DFT results

compound, case, theory, shortest Ge_ads–Cu_surf bond distance [Å]
bis(bis(trimethylsilyl)amido)germanium adsorbed on bare Cu(111), "molecular adsorbate, areal density 0.67 nm⁻²", rev-vdW-DF2, 2.49